Calculations on Ni substituting for Pt (next to 3 Mg and 6 Sn) in MgPtSn (space group P-62m, #189) (1/9 substitution) with DFT-LDA (remark: doubtful: it includes the strain energy of another functional's geometry) yield a ΔE_sub of 0.69 eV.

Calculations on Ba substituting for Rb in Rb2NiF5 (space group P4/mmm) (1 in 8) with rMS-RPBEl (remark: doubtful: it includes the strain energy of another functional's geometry) yield a ΔE_sub of -3.74 eV.

With r²SCAN, we obtain for Al substituting for Ga in ordered CaIn0.5Ga0.5N (space group P4mm, #99) (1/4 substitution) a ΔE_sub of -0.23 eV.

With r2SCAN+D3(BJ)-ATM, we obtain for Ga substituting for Zn (site 2 of 3) in wadsleyite-type Zn2SiO4 (1/8 substitution) a ΔE_sub of 1.79 eV.

Calculations on Co substituting for Zn in Ba2ZnO3 (space group C2/c, #15) (1/4 substitution) with r2SCAN+rVV10 yield a ΔE_sub of 1.04 eV.

Calculations on Lu substituting for Ir in rutile IrO2 (1/8 substitution) with PET-OMat-S (machine-learned potential) yield a ΔE_sub of -6.59 eV.

Calculations on vanadium substituting for Si (site 2 of 2) in SiO2 (space group Ibam, #72) (1/12 substitution) with GGA-PBEsol yield a ΔE_sub of 2.38 eV.

With r2SCAN+D3(BJ), we obtain for S substituting for As (site 3 of 5) in ordered In0.25Ga0.75As0.625Sb0.375 (space group P3m1, #156) (1/15 substitution) (remark: doubtful: it includes the strain energy of another functional's geometry) a ΔE_sub of 0.32 eV.

Calculations on La substituting for Sc in Sc2IrNi3 (space group R-3m, #166) (1/8 substitution) with r²SCAN (remark: doubtful: it includes the strain energy of another functional's geometry) yield a ΔE_sub of 0.86 eV.

Calculations on Nb substituting for Ta (site 1 of 2) in HfTa3C4 (space group I4/mmm) (1 in 12) with GGA-PBEsol yield a ΔE_sub of 0.10 eV.

With MACE-MPA-0 (machine-learned potential), we obtain for Pt substituting for Pd (site 3 of 4) in Pd20Te7 (space group R-3, #148) (1/20 substitution) a ΔE_sub of 0.45 eV.

With r2SCAN+D3(BJ), we obtain for Ga substituting for W (next to 6 Se) in TaWSSe3 (space group P3m1, #156) (1/6 substitution) a ΔE_sub of 3.55 eV.

With SevenNet-0 (machine-learned potential), we obtain for Ga substituting for Ge (site 7 of 9) in Sn2Ge9Si (space group P3m1) (1 in 36) a ΔE_sub of -0.05 eV.

With HSE, we obtain for Ru substituting for Si in beta-Sr2SiO4 (space group P2_1/c, #14) (1/4 substitution) a ΔE_sub of 8.02 eV.

With r2SCAN+D3(BJ)-ATM, we obtain for N substituting for S in BaIn2S2Se2 (space group Cccm, #66) (1/8 substitution) a ΔE_sub of 3.94 eV.

With GGA-PBEsol, we obtain for In substituting for Fe in L21 FeCo2Ge (1/8 substitution) a ΔE_sub of 1.25 eV.